Simulation summary

S-adsorbed Cu(111) (θ = 1.5 S/nm², initially adsorbate-free surface), lateral cell area of 0.66 nm² by r2SCAN+rVV10 => mean net atomic charge (Bader) before modification, surface Cu that gains 1 added S neighbours -0.03 e, mean QTAIM (Bader) atomic charge of surface Cu in the modified surface, 1 added S attached 0.14 e, d_bb(Cu–Cu), mean over intact back bonds, before modification, surface Cu bonded to 1 added S 2.513 Å, mean Cu–Cu back-bond length after modification, intact back bonds of surface Cu bonded to 1 added S 2.549 Å
Rh-on-Rh(111) thermal ALD with Rh[MeC(NMe)2](CO)2 and CH3CH2OH half-cycles, doses: 10 Pa for 2 s then 100 Pa for 10 s, with 5 s purges, Me-amd: N,N'-dimethylacetamidinate by a mean-field microkinetic model on r2SCAN+rVV10//rev-vdW-DF2 (worse than guessing on published processes) (remark: this model missed its lab check; the model has no sink for the precursor's carbon, so any that stays limits growth; the slab's lower magnetic state isn't used; self-limited growth, with solid C favoured) => net Rh GPC at 300 °C 1.2 atoms/nm²
Cu2O(100) with a bridging OH density of 5.6 nm⁻², as a model of the native oxide on Cu, reaction O-H* + Ru(acac)2(CO)2 → O-Ru(acac)(CO)2* + Hacac (Ru(acac)2(CO)2 = bis(acetylacetonato)dicarbonylruthenium), lateral cell area: 1.43 nm² by rev-vdW-DF2//r2SCAN+rVV10 (remark: not checked against measurements) => ΔE_r for forming the adsorbed products from the non-interacting reactants -0.53 eV, overall reaction energy, separated reactants to separated products 0.66 eV, byproduct desorption energy, E_des 1.19 eV
Si(111), with one H on each top Si atom, etch step (*Si)3SiF + HF(g) + H2O(g) → (*Si)2SiF2 + *SiH + H2O(g) (HF breaking the Si-Si back bond, with H2O as the proton's relay), 1.15 nm² cell by HSE06-D3(BJ)//r2SCAN+rVV10 (remark: not checked against measurements; other bonds change too) => overall reaction energy, separated reactants to separated products -0.41 eV, reaction energy before product desorption, relative to the separated reactants -0.61 eV, reaction energy of the product desorption step 0.20 eV